Computed values

| Crystal | System | Theory | Remark | Energy of molecular adsorption, with negative values meaning bound [eV] |
|---|---|---|---|---|
| Ru (0001), bare | isopropanol adsorbed, 1.01 nm² cell | r²SCAN+rVV10 | - | -1.09 |
| Cu (111), bare | SiH2I2 adsorbed, 0.88 nm² cell | rev-vdW-DF2//r²SCAN+rVV10 | this method missed its lab check on desorption; the adsorbed molecule has a nearly broken bond | -2.02 |
| W (110), bare | pentakis(dimethylamido)tantalum adsorbed on a full inhibitor layer of bis(dimethylamino)dimethylsilane (bound by SiMe2(NMe2)2 → SiC4H12N* + C2H6N*; 1.3 per nm²), less one molecule per cell,, 1.48 nm² cell | optB88-vdW//r²SCAN+rVV10 | not checked against measurements; its electronic state is in doubt | -1.34 |
| Mo (110), bare | tetrakis(dimethylamido)hafnium adsorbed on a full inhibitor layer of trimethoxy(propyl)silane (bound by Si(nPr)(OMe)3 → SiC5H13O2* + CH2O* + ½ H2; 2.0 per nm²), less one molecule per cell,, 1.54 nm² cell | r²SCAN+rVV10 | not checked against measurements | -0.94 |
| a-HfO2 (6.7 OH/nm²) | (cyclopentadienyl)tris(dimethylamido)hafnium adsorbed on a full inhibitor layer of (dimethylamino)trimethylsilane (bound by SiMe3(NMe2) + H* → SiC3H9* + C2H7N; 2.5 per nm²), 1.19 nm² cell | ωB97M-V//r²SCAN+rVV10 | not checked against measurements; one patch of a glass that a learned potential made | -1.02 |
| methylated amorphous SiO2 (a model of SiOCH), with 2.8 Si-CH3 and 1.4 OH per nm² | tricarbonyl(2,3-dimethylbutadiene)ruthenium adsorbed on a full inhibitor layer of (dimethylamino)trimethylsilane (bound by SiMe3(NMe2) + H* → SiC3H9* + C2H7N; 0.7 per nm²), 1.45 nm² cell | ωB97M-V//r²SCAN+rVV10 | not checked against measurements; one patch of a glass that a learned potential made; the slab may have a lower form | -0.68 |
| amorphous RuO2 film on Ru(0001) bearing 3.8 OH/nm² (model of the native oxide on Ru) | bis(dimethylamino)dimethylsilane adsorbed, 1.57 nm² cell | RPBE//r²SCAN+rVV10 | not checked against measurements; includes a change of the surface's moments; includes a rearrangement of the surface; its electronic state is in doubt; one patch of a glass that a learned potential made | 0.44 |
| bare TiSi2(001) in the C54 phase | tetrakis(dimethylamido)hafnium adsorbed, 1.57 nm² cell | rev-vdW-DF2//r²SCAN+rVV10 | not checked against measurements; the slab has a lower form | -3.19 |
| amorphous Si3N4, surface groups: 4.3 NH2/nm² + 4.3 NH/nm² | bis(acetylacetonato)dioxomolybdenum adsorbed, 2.33 nm² cell | HSE06-D3(BJ)//r²SCAN+rVV10 | not checked against measurements; one patch of a glass that a learned potential made; the slab has a lower form | -1.36 |
| amorphous Ta2O5 with 4.7 OH per nm², carrying the product of MoCl5 → MoCl4* + Cl* (with one of the surface's O pulled off it and onto the Mo in the product's settled form) | H2 adsorbed, 1.27 nm² cell | rev-vdW-DF2//r²SCAN+rVV10 | not checked against measurements; one patch of a glass that a learned potential made; the precursor's own reaction is doubtful; the reference surface relaxed to a lower form; the slab has a lower form | -0.07 |
| hydroxylated monoclinic ZrO2(-111) facet bearing 4.5 bridging OH groups per square nanometer | tetrakis(dimethylamido)hafnium adsorbed on a full inhibitor layer of ethanol (bound by EtOH + OH* → C2H5O* + H2O; 4.5 per nm²), less one molecule per cell,, 1.33 nm² cell | optB88-vdW//r²SCAN+rVV10 | not checked against measurements; includes a rearrangement of the surface | -1.19 |
| bare (100) face of TiN | bis(ethylcyclopentadienyl)ruthenium adsorbed on a full inhibitor layer of 3-hexyne (bound by hexyne → C6H9* + ½ H2; 2.8 per nm²), less one molecule per cell,, 1.78 nm² cell | optB88-vdW//r²SCAN+rVV10 | not checked against measurements; its electronic state is in doubt | -1.23 |
| Si0.5Ge0.5(100)-(2×1) slab with one Cl adsorbed on each atom of the surface dimers | Ge2H6 adsorbed, 1.22 nm² cell | ωB97M-V//r²SCAN+rVV10 | not checked against measurements; a lower, reacted state exists; one random arrangement of the alloy | -0.29 |
| a-Al2O3 (7.2 OH/nm²) | HfCl4 adsorbed on a full inhibitor layer of ethanol (bound by EtOH + OH* → C2H5O* + H2O; 5.4 per nm²), 1.11 nm² cell | rev-vdW-DF2//r²SCAN+rVV10 | not checked against measurements; one patch of a glass that a learned potential made; the slab has a lower form | -0.67 |